[AM05] Ta2TiCN2 (space group Pm): D(E) averaged from about 0.4 eV below to about 0.4 eV above E_F = 0.415 states/eV per atom
[DFT (PBEsol)] Si2TiZr (space group Pmn2_1, no. 31): D(E) averaged from about 0.4 eV below to about 0.4 eV above E_F = 0.367 states/eV per atom